Calculated properties

1. normal Si-O bond in the near-interface region of the SiO2/Si(001) stack, 0.7 Å into the amorphous SiO2 from interface 1, total charge 0, reaction: among the atoms of Si-O + HCl, a step that breaks Cl-H and forms Si-Cl and O-H: r2SCAN (remark: one path at one site in one model; not checked against measurements) initial-state energy relative to the isolated neutral site and gas-phase HCl -0.18 eV, final-state energy on the reaction path, measured from the unreacted neutral site and isolated HCl 1.31 eV